DFT results

compound  space group  theory  result
Zr2RhPt5  Pbam, #55  r2SCAN  formation energy -1.08 eV per atom
Hf2CrRh  P4/mmm, #123  r2SCAN  plasma frequency 3.75 eV; rms Fermi velocity 4.34 ×10⁵ m/s; resistivity times mean free path 16.2 ×10⁻¹⁶ Ω m²; lowest plasma frequency 2.72 eV; highest plasma frequency 4.17 eV; resistivity times mean free path along best axis 13.1 ×10⁻¹⁶ Ω m²
Pd3Sn4  C2/m, #12  r2SCAN  volume 20.6 Å³ per atom
Co5Pd  Cmmm, #65  r2SCAN  electrons per atom (filled shells, Co 3d) 7.7; band centre from the Fermi level (filled shells, Co 3d) -2.85 eV; electrons per atom (filled shells, Pd 4d) 9.3; band centre from the Fermi level (filled shells, Pd 4d) -3.89 eV